r2SCAN + SOC predicts that gamma-GeSe (space group No. 186) (remark: The undoped crystal's own electrons and holes change the coefficient by 10 μV/K or more up to 10¹⁹ per cm³ at 300 K, up to 10²⁰ at 600 K and up to 10²⁰ at 900 K, and the second set's often at heavier doping and lower temperature too. Those values, of which some even have their sign reversed, hang on the gap, and on giving electrons and holes the same relaxation time. r2SCAN usually makes a gap too narrow. HSE06 gives these bands a gap of 0.21 eV) has an undoped Seebeck coefficient at room temperature in the density-of-states scattering model of 47 uV/K.